DFT results

When the cesium oxide Cs₂O (R3̄m) (applied [0001]–[11̄00] shear of +1.5%) is calculated with GGA-PBE, the mean distance to the nearest neighbour is 2.881 Å, the shortest distance from O to its first shell of neighbours is 2.881 Å and the longest distance from O to its first shell of neighbours is 2.881 Å. When the Re-Fe-Pt compound ReFePt₂ (Pmmm) (same cell size and shape as MnFePt₂) is calculated with GGA-PBE, the mean distance to the nearest neighbour is 2.691 Å and the mean distance from the Re site to its 12 nearest neighbours is 2.728 Å. We ran PBE+D3(BJ) on HfSnS₃Se (Cm) ((001) biaxial strain, ε_∥ = +2%, ε_⊥ = 0) and found that its mean distance to the nearest neighbour is 2.583 Å, its shortest distance from S to its first shell of neighbours is 2.549 Å and its longest distance from S to its first shell of neighbours is 2.669 Å. When cubic MnTi₂O₄ ([001] axis strained by +3%, remaining dimensions unchanged) is calculated with GGA-PBEsol, the mean distance to the nearest neighbour is 2.017 Å, the shortest distance from Mn to its first shell of neighbours is 2.004 Å and the longest distance from Mn to its first shell of neighbours is 2.004 Å. We ran GGA-PBE on the cobalt nickel silicide CoNi₂Si₆ (I4/mmm) ([100] axis strained by +2%, remaining dimensions unchanged) and found that its mean distance to the nearest neighbour is 2.337 Å, its shortest distance from Si to its first shell of neighbours is 2.327 Å and its longest distance from Si to its first shell of neighbours is 2.756 Å. When In₃Al₃P₂Sb₄ (P3m1) (same cell size and shape as In₃Al₃As₂Sb₄) is calculated with r2SCAN meta-GGA, the mean distance to the nearest neighbour is 2.599 Å and the mean distance from the P site to its 4 nearest neighbours is 2.592 Å. When ordered Ge₁.₅Si₁.₅N₄ (P6̄) ((0001) biaxial strain, ε_∥ = +1.5%, ε_⊥ = 0) is calculated with GGA-PBE, the mean distance to the nearest neighbour is 1.791 Å, the shortest distance from N to its first shell of neighbours is 1.761 Å and the longest distance from N to its first shell of neighbours is 1.892 Å. When the vanadium niobium nitride VNb₅N₆ (P6̄m2) ((112̄0) biaxial strain, ε_∥ = +2%, ε_⊥ = 0) is calculated with GGA-PBE, the mean distance to the nearest neighbour is 2.207 Å, the shortest distance from V to its first shell of neighbours is 2.148 Å and the longest distance from V to its first shell of neighbours is 2.181 Å. We ran GGA-PBEsol on MgZnSiO₄ (I2₁2₁2₁) ([010] axis strained by +1.5%, remaining dimensions unchanged) and found that its mean distance to the nearest neighbour is 1.743 Å, its shortest distance from Si to its first shell of neighbours is 1.647 Å and its longest distance from Si to its first shell of neighbours is 1.654 Å. We ran rVV10 on Sn₄S₂TeSe (Pm) ((001) biaxial strain, ε_∥ = +2.4%, ε_⊥ = 0) and found that its mean distance to the nearest neighbour is 2.755 Å, its shortest distance from S to its first shell of neighbours is 2.673 Å and its longest distance from S to its first shell of neighbours is 2.748 Å. We ran GGA-PBEsol on an ultrathin sheet of Sn₃GeSSe₇ (ε_biax = +1% in plane) and found that its mean distance to the nearest neighbour is 2.619 Å, its height between the outermost atoms is 3.272 Å, its shortest distance from S to its first shell of neighbours is 2.418 Å and its longest distance from S to its first shell of neighbours is 2.605 Å. When La2LuScO6 (Cm) (on the lattice of La2YLuO6) is calculated with GGA-PBE, the mean distance to the nearest neighbour is 2.228 Å and the mean distance from the Sc site to its 4 nearest neighbours is 2.101 Å. When the manganese rhodium antimonide MnRhSb₆ (C2/m) (same cell size and shape as MnCoSb₆) is calculated with GGA-PBEsol, the mean distance to the nearest neighbour is 2.542 Å and the mean distance from the Rh site to its 6 nearest neighbours is 2.576 Å. When Sn₃SeO₆ (P1̄) ((001) biaxial strain, ε_∥ = +1.6%, ε_⊥ = 0) is calculated with rev-vdW-DF2, the mean distance to the nearest neighbour is 1.941 Å, the shortest distance from Sn to its first shell of neighbours is 2.168 Å and the longest distance from Sn to its first shell of neighbours is 2.850 Å. When ordered AlAs₀.₅Sb₀.₅ (P3m1) (same cell size and shape as Ga₂AsSb) is calculated with GGA-PBEsol, the mean distance to the nearest neighbour is 2.511 Å and the mean distance from the Al site to its 4 nearest neighbours is 2.554 Å. We ran rev-vdW-DF2 on ScGe2SbTe5 (P3m1) (+1.5% biaxial strain in the (0001) plane, other dimensions held) and found that its mean distance to the nearest neighbour is 2.953 Å, its shortest distance from Te to its first shell of neighbours is 2.900 Å and its longest distance from Te to its first shell of neighbours is 3.282 Å.